DFT results

Compound; Space group; System; Method; Result
monoclinic PdFeAs2Se2; P2_1; at 7.5 GPa; DFT-PBEsol; "a-axis length 5.754 angstrom; length of lattice vector b 5.751 angstrom; unit-cell parameter c 5.771 angstrom; crystallographic density Dx 8.174 g cm⁻³; mean NN distance 2.318 angstrom; shortest center-to-vertex distance in the Fe coordination polyhedron 2.266 angstrom"
BiSbSeTe2; Cm; +4.5% biaxial strain in the (001) plane; r²SCAN+D3(BJ); "a-axis length 21.43 angstrom; length of lattice vector b 4.446 angstrom; unit-cell parameter c 7.193 angstrom; crystallographic density Dx 6.562 g cm⁻³; mean NN distance 2.973 angstrom; shortest center-to-vertex distance in the Te coordination polyhedron 2.953 angstrom"